formula & symmetry & case & functional & remark & engineering tensile strain at the peak stress [%] \\
\hline
CaO & Fm-3m & tensile axis ∥ [110], all other σij = 0 & r²SCAN & not checked against measurements; in r2SCAN an instability sets in before the peak & 30 \\
WS2 & P63/mmc & 2H polytype, in tension along [0001], other stresses relaxed & r²SCAN+rVV10 & not checked against measurements & 10 \\
CuI & F-43m & tensile axis ∥ [111], all other σij = 0 & RPBE & not checked against measurements; the functionals may not fail in the same way & 8.1 \\
CuAl2 & I4/mcm & C16 crystal, stretched in the [001] direction, cell otherwise free to relax & RPBE & not checked against measurements; the functionals may not fail in the same way & 11.2 \\